{"formula": "reduced-density amorphous InGaZnO₄ (ρ = 4.75 g cm⁻³)", "case": "In atom (neighbours O at 2.10, 2.13, 2.23 and 2.33 Å; nearest metal Ga at 2.91 Å; 1.97 Å from the defect) with the most spin in its sphere at an O vacancy (charge +1; the missing O was bonded to 2 In and 1 Ga; nearest metals Ga at 1.9 Å, In at 2.0 Å, In at 2.5 Å, Ga at 3.3 Å and In at 3.7 Å)", "xc": "LAK on r2SCAN geometries", "remark": "a learned potential made the glass; this form is never the stable one in HSE06", "net s spin on the atom (in its PAW sphere) [electrons]": 0.082, "net p spin on the atom (in its PAW sphere) [electrons]": 0.064, "net d spin on the atom (in its PAW sphere) [electrons]": 0.009}